First-principles data

Formula & Space group & System & Functional & Result \\
\hline
Na2AgAsS4 & Pmn21 & - & hybrid DFT (HSE06) & 50th-percentile optical transition energy 7.250 eV \\
rhombohedral ZnS$_2$C$_2$O$_6$F$_6$ & R-3, #148 & - & HSE06+D3 & calculated lowest direct band-gap energy E$_{dir}$ 8.350 eV; hole effective mass (harmonic mean over directions) 2.982 m₀ \\
trigonal SrAl$_2$H$_2$ & P-3m1, #164 & (11-20) facet, 6.8 Å thick film & vdW-DF-C09 & WF 3.25 eV \\
monoclinic Fr$_2$Na$_3$Br$_5$ & C2/m, #12 & (100) facet, 13.2 Å thick film & rMGGAC & calculated lowest direct band-gap energy E$_{dir}$ 4.997 eV \\